We ran r2SCAN+rVV10 on Cl2 adsorbed on hydroxylated monoclinic HfO2(-111), with 2.3 terminal OH, 2.3 bridging OH and 2.3 H2O per nm² (coverage 0.76 per nm², intact) and found that its shortest bond from adsorbate Cl to surface Hf is 2.69 Å and its largest change in Cl-Cl bond length on adsorption is 0.112 Å.